| Formula | Space group | Case | Method | low-frequency dielectric constant used as input to AMSET | Effective polar optical phonon energy ħω_po [meV] |
|---|---|---|---|---|---|
| Si₃As₄ | P-43m | temperature: 600, carriers: holes, doping: 19 | phonons at Γ and the response to a field (r2SCAN+rVV10) | 14.6 | 42 |